First-principles data

r2SCAN+rVV10 run on α-cristobalite SiO₂(101) with a single-silanol density of 4.9 nm⁻², band of the O-H stretch of hydrogen-bonded OH bonded to Si (one mode per cell) at the reacting site after the step O-HfCl3* + MeNH2 → O-HfCl2(NHMe)* + HCl (earlier: HfCl4 binds at O-H and loses Cl as HCl), 1.6 nm² cell (remark: not checked against measurements; the product may have lower forms) finished: IR intensity per cell with the field normal to the surface = 300 km/mol